Computed values

RuO2 (P42/mnm), -1.2% biaxial strain in the (001) plane by GFN1-xTB (tight binding) → strain energy 2.197 meV atom⁻¹, average in-plane stress (tensile positive) -3.709 GPa
stishovite (SiO2) (P42/mnm), +2.4% uniaxial strain along [110], other dimensions held by LDA → strain energy 8.446 meV atom⁻¹, uniaxial stress (tension positive) 14.14 GPa
tetragonal Ni6FeMn (P4/mmm), +0.8% biaxial strain in the (001) plane by MEAM (force field) → strain energy 0.965 meV atom⁻¹, average in-plane stress (tensile positive) 1.702 GPa
orthorhombic TiZrBa2O6 (Amm2), +1.5% biaxial strain in the (001) plane by PBEsol → strain energy 5.837 meV atom⁻¹, average in-plane stress (tensile positive) 4.424 GPa
Sb2S3, two-dimensional crystal, -0.8% uniaxial strain along a shortest lattice vector by PBE+D4 → strain energy 0.400 meV atom⁻¹, uniaxial stress as force per unit width (positive for tension) -0.616 N/m
monoclinic ZrHfCl8 (P2), +3% biaxial strain in the (001) plane by PBE+D3(BJ) → strain energy 3.759 meV atom⁻¹, average in-plane stress (tensile positive) 0.815 GPa
rhombohedral Co9MoTa2 (R3m), -0.8% biaxial strain in the (0001) plane by EAM (force field) → strain energy 1.864 meV atom⁻¹, average in-plane stress (tensile positive) -3.112 GPa
NbHfS4, two-dimensional crystal, +1% biaxial strain in its plane by CHGNet 0.3.0 (machine-learned potential) → strain energy 1.582 meV atom⁻¹, mean normal membrane stress (tension positive) 0.674 N/m